Simulation summary

Calculations on Sn diffusion by exchange with a vacancy in ditantalum nitride in P-31m (on Ta's site, paired with a vacancy of Ta) with PBEsol on r2SCAN geometries (remark: the same calculation in r2SCAN missed its lab check) yield an extrinsic diffusion activation energy (fixed vacancy concentration) of 3.39 eV.
With transition-state theory on optB88-vdW//r2SCAN+rVV10, we obtain for the reaction Mo(C6H6)2 → Mo(C6H6)* + C6H6 at a full inhibitor layer of aniline (bound by aniline + OH* → C6H6N* + H2O; 4.5 per nm²), less one molecule per cell, on amorphous Al2O3 with 7.2 OH per 100 Å² of surface (1.11 nm² cell, gas at 10 Pa) (remark: not checked against measurements; a structure isn't fully relaxed; from a constrained structure, not a true saddle; one patch of a glass that a learned potential made; the constraint may raise the top; the slab has a lower form; with estimated vibrations) a common logarithm of the net per-site reaction rate in s⁻¹ at 150 °C, competition from other reactions ignored of -49.0, a common logarithm of the net per-site reaction rate in s⁻¹ at 250 °C, competition from other reactions ignored of -39.5 and a common logarithm of the net per-site reaction rate in s⁻¹ at 350 °C, competition from other reactions ignored of -33.0.
Calculations on a substrate-free layer, 0.61 nm thick, parallel to the (110) plane of nickel monoaluminide in Pm-3m (3 atomic layers) with PBEsol on rescaled r2SCAN geometries yield a g(EF), electronic density of states per atom at the Fermi level of 0.519 states/(eV atom).
Calculations on Si–Ge bond oxidation by H2O2 in aqueous solution for the Si(OSiH3)3-GeH3 cluster model of SiGe beneath its native oxide (3 further explicit waters, etchant at 1 mol/L, multistep oxidation) with LC-ωPBE-D3(BJ)/SMD//B3LYP-D4 (remark: this method missed its lab check; ωB97M-V's barriers for Ge and SiGe are far above those from measured etch rates) yield an overall free-energy barrier ΔG‡ (25 °C, largest climb from the reactants or any earlier minimum) of 115.6 kJ/mol and a common logarithm of the transition-state theory (TST) rate per bond per second in 1 molar etchant at 25 °C of -7.5.
With r2SCAN meta-GGA, we obtain for V_O in amorphous In-Ga-Zn-O (In:Ga:Zn = 2:1:2 at. ratio) (mean over samples, Fermi level at the conduction band minimum, against ½O2) (remark: a learned potential made the glass; not checked against measurements) a min. E_f over sites (charge state +2) of 1.56 eV and a min. E_f over sites (charge state 0) of 2.55 eV.
Calculations on zirconium diarsenide in Pnma (r2SCAN structure, axes b < a < c) with HSE06 + Boltzmann transport with a constant relaxation time (remark: the same calculation in r2SCAN missed its lab check on Hall coefficients for a constant mean free path; the mean Hall coefficient's sign depends on the scattering that is assumed; so anisotropic that a polycrystal's value can lie far from the mean) yield a 295 K ordinary Hall coeff. (low field, B along a, − for electrons, + for holes) of 69.0 ×10⁻¹⁰ m³/C, an ordinary RH (B ∥ b, B → 0, 295 K) of -25.2 ×10⁻¹⁰ m³/C, a weak-field ordinary Hall constant at 295 K for a c-axis field (positive if hole-like) of 26.8 ×10⁻¹⁰ m³/C and an ordinary ⟨RH⟩ (295 K, B → 0, orientation average) of 23.5 ×10⁻¹⁰ m³/C.
Calculations on the gas-phase dissociative ionization e⁻ + SiF3(OAc) → SiF3⁺ + OAc + 2 e⁻ with ωB97M-V//ωB97X-D3(BJ) (remark: not checked against measurements) yield a thermodynamic threshold energy at 0 K of 14.49 eV.
Calculations on gaseous Mo(CO)(PMe3)⁻ (doublet, anion of: carbonyl(trimethylphosphine)molybdenum) with PBE0-D3(BJ)//ωB97X-D3(BJ) (remark: a ground state's spin is unsure) yield an electronic energy difference E(quartet) − E(doublet) of -0.01 eV.
Calculations on intact adsorbed GaEt3 on TiN(100) (clean surface) (coverage 0.86 per nm²) with r2SCAN on r2SCAN+rVV10 geometries yield an adsorbate-modified work function of 2.88 eV.
Calculations on the reaction WOF4(g) + 5 SiH3Cl(g) → WSi2(s) + 2 SiF2(g) + SiO(g) + 5 H2(g) + 5 HCl(g) with RPBE//rev-vdW-DF2 (remark: this method missed its lab check, putting depositions too far uphill) yield an electronic energy change of the reaction, ΔE of 4.15 eV, a reaction free energy at 200 °C with each gas at 1 bar of -0.29 eV, a reaction free energy at 300 °C with each gas at 1 bar of -1.14 eV and a reaction free energy at 400 °C with each gas at 1 bar of -1.99 eV.
With HSE06-D3(BJ)//r2SCAN+rVV10, we obtain for bis(cyclopentadienyl)dihydridomolybdenum adsorbed on methyl-functionalized amorphous SiO2 (model of SiOCH) with 2.8 Si-CH3/nm² and 1.4 OH/nm² (1.45 nm² cell) (remark: not checked against measurements; one patch of a glass that a learned potential made; the slab may have a lower form) an energy of molecular adsorption, with negative values meaning bound of -1.02 eV.
Calculations on Hf(OEt)4 adsorbed on amorphous Si3N4 with 4.3 NH2 and 4.3 NH per nm² (coverage 0.43 per nm², intact) with HSE06-D3//r2SCAN+rVV10 (remark: not checked against measurements; one small patch, and a learned potential made the glass; counts from the monomer, though the vapour can be largely dimers; the surface is metastable, as it has a lower form) yield an adsorption energy (negative if bound) of -2.26 eV.